Computed values

Compound & Space group & Case & Theory & Lowest optical phonon frequency at Γ (imaginary shown as negative) [cm-1] \\
\hline
ordered Sn$_{0.5}$Ge$_{0.5}$Hf$_{0.5}$Zr$_{0.5}$O$_3$ & R3m & - & MACE-MPA-0 (machine-learned potential) & 67.40 \\
SrGeO$_3$ (strontium germanate) & R32 & at 5 GPa & PBE & -49.43 \\
rock-salt TiN & Fm-3m & +0.75% biaxial strain in the (001) plane & PBEsol & 510.6 \\
ordered Ca$_{0.5}$Sr$_{0.5}$SnSe$_3$ & P4/mmm & - & SevenNet-l3i5 (machine-learned potential) & -125.3 \\
HfTaTi2Si4 & Pmmm & - & PET-MAD-S 1.6 (machine-learned potential) & -90.28 \\
PtMnFe$_2$B$_4$ & Pm & - & MACE-MPA-0 (machine-learned potential) & 95.62 \\
rutile tin dioxide & - & under uniaxial strain of -3% in the [001] direction & LDA & 79.25 \\
Al3Ga4As7 & R3m & - & PET-MAD-S 1.6 (machine-learned potential) & 35.66 \\
AgGaO$_2$ (silver gallium oxide) & P4/mmm & - & PBE+D3(BJ) & -245.7 \\
Sn$_2$AuCo & P$\bar{3}$m1 & - & PBE & 91.39 \\
RuTeSe & Pmn21 & - & PBEsol & 109.5 \\
Sc2InAl3N6 & Cm & - & PET-OMat-S (machine-learned potential) & 100.9 \\
Ga4As3 & R-3m & - & PET-OMat-S (machine-learned potential) & 26.41 \\
LaScAl2N4 & R-3m & - & PET-OMat-S (machine-learned potential) & 42.71 \\
fluorite-type cobalt disilicide & - & +2% biaxial strain parallel to (001), zero out-of-plane strain & GFN1-xTB (tight binding) & 259.3 \\
PdPtFe$_2$ & P4/mmm & - & EAM (force field) & 113.8 \\